Bi23RuO37 [P1] by hybrid DFT (HSE06) -> theoretical band gap 2.18 eV
PbAg$_2$Se$_3$ [Cc] by DFT (r2SCAN) -> ΔE$_f$ -0.19 eV/atom
Sc7VPd40Sn8 [I4/mmm] by DFT (r2SCAN) -> ΔE$_f$ -0.67 eV/atom
V$_3$NiO$_6$ [R3] by DFT (r2SCAN) -> ΔE$_f$ -2.37 eV/atom
Ba2Nb2O7 [Imma], (211) surface by r²SCAN+rVV10 -> specific surface energy 1.01 J m-2
Zn$_8$B$_{12}$O$_{25}$ [Cm] by r²SCAN+rVV10 -> electron polaron level depth (E$_{CBM}$ − ε$_{pol}$) 1.23 eV, E$_{ST}$ (electron) 0.34 eV, depth of the self-trapped electron level on Zn 1.23 eV
Gd16Si7O36(AsO4) [P1] by DFT (r2SCAN) (remark: the magnetic order is undecided) -> largest atomic magnetic moment 6.87 μ_B, magnetisation μ$_{0M}$ 0.01 T, E(lowest non-FM order) − E(FM) -3 meV per magnetic atom
V$_2$Ni$_3$O$_8$ [R$\bar{3}$m] by r²SCAN+U -> total magnetic moment per atom 0.00 μB per atom
CrIn$_{14}$Ge$_6$S$_{28}$ [P$\bar{1}$] by r²SCANh -> atomic volume 22.5 A^3/atom
HeAl$_{16}$ [Im$\bar{3}$m] by DFT (r2SCAN) -> atomic volume 15.8 A^3/atom
Mg$_{22}$Li$_2$N$_7$F$_{25}$ [Amm2] by r²SCAN+rVV10 -> self-trapped hole level depth 2.84 eV, self-trapped hole (STH) binding energy 1.33 eV
Al$_2$Be$_2$Sm$_4$O$_{11}$ [C2] by DFT (r2SCAN) (remark: 4f moments left out) -> total magnetic moment per atom 0.00 μB per atom
Ti2RuSn [F-43m], elements: metals by DFT (r2SCAN) -> E$_{form}$ of the lowest-energy stoichiometric antisite pair 0.81 eV
RhPrSi [P4/nmm] by DFT (r2SCAN) (remark: 4f moments left out) -> total magnetic moment per atom 0.00 μB per atom
Hg$_{23}$Mg$_7$CuBS$_{32}$ [Cm] by HSEsol -> volumetric mass density 6.47 g/cm3, energy relative to the most stable decomposition products 38 meV atom⁻¹
wurtzite MnO [P6$_3$mc] by r²SCAN+U -> incompressibility 118 GPa; vs measured: MnO (cubic, Fm-3m): bulk modulus 154 GPa (polycrystal, 293 K)
ScCu$_2$YTe$_4$ [P3m1] by hybrid DFT (HSE06) -> atomic volume 27.4 A^3/atom
copper magnesium oxide CuMgO2 [Cmme] by r²SCAN+U+rVV10 -> ΔE$_f$ -1.91 eV/atom
BeZn$_3$Te$_4$ [I$\bar{4}$2m], H interstitial defect by the study of a defect in HSE06 (with r²SCAN+rVV10's lattice and size correction) -> donor level below the CBM (HSE06) 1.78 eV, HSE06 acceptor ionisation energy of the defect, measured from the top of the valence band 0.98 eV, deepest defect transition level measured from the nearer of the VBM and CBM (HSE06) 0.98 eV, E$_f$(H_i⁺, E$_F$ = E$_{VBM}$) from HSE06 referenced to H$_2$(g) 1.29 eV
Ti$_3$Rh$_2$Se$_7$S [Cm] by DFT (r2SCAN) -> largest atomic magnetic moment 0.70 μ_B, magnetisation μ$_{0M}$ 0.00 T, E(lowest non-FM order) − E(FM) -2 meV per magnetic atom
RuRhIn$_2$Ni$_4$O$_{12}$ [R3] by DFT (r2SCAN) -> atomic volume 10.5 A^3/atom
Ca$_4$LiB$_3$N$_6$ [Im$\bar{3}$m] by DFT (r2SCAN) -> volumetric mass density 2.65 g/cm3, atomisation energy per atom 5.43 eV/atom; vs measured: density 2.615 g/cm³ (cubic, X-ray density)
V$_4$Al$_6$Ca$_5$O$_{24}$ [I4$_1$22], ion: Cu, by: interstitial, directions: 1 by HSE06 (on a learned potential's structures, which DFT didn't relax again where its forces were small, with any size correction from that potential's own relaxations, and in HSE06's lattice) -> copper interstitial migration energy along the most favorable pathway (HSE06) 2.96 eV
CdLi$_2$SiSe$_4$ [I$\bar{4}$2m], (001) facet, against: water by r²SCAN+rVV10 (remark: about 1.3 eV more on a face of like energy) -> IE (semilocal DFT) 4.80 eV, semi-local DFT electron affinity (EA) 2.29 eV